Calculated properties

In experiments on PbTe (Fm-3m), the ionisation energy is 5 eV (photoemission threshold). When rock salt PbTe(001) (Fm-3m) (t_film = 16.1 Å) is calculated with DFT (PBE), the ionization potential (IP) is 4.5 eV. When ordered In0.5Ga0.5Sb(100) (Pmn2_1) (t_film = 6.6 Å) is calculated with HSE06 hybrid DFT, the ionization potential (IP) is 5.3 eV. We ran DFT (PBE) on Li2ZnSi3(11-20) (P3m1) (t_film = 4.1 Å) and found that its ionization potential (IP) is 3.7 eV. When scheelite-type LuVO4(001) (I4_1/a) (t_film = 8.2 Å) is calculated with vdW-DF2, the ionization potential (IP) is 7.7 eV. When a 2D form of SnSSe (Cm) (1-layer slab) is calculated with PBE+D3(BJ) (remark: doubtful), the ionization potential (IP) is 6.1 eV. When a (100) slab of Cu3In2AlO6 (thickness ≈ 14 Å, indices referred to the ordered cell) is calculated with DFT (PBE), the ionization potential (IP) is 5.9 eV. When SnGe2(010) (Imm2) (film thickness: 12.8 Å, termination: H) is calculated with PBE+D3, the ionization potential (IP) is 4.1 eV. We ran PBEsol+U on a sheet of WMoSO3 (remark: doubtful) and found that its ionization potential (IP) is 5.2 eV.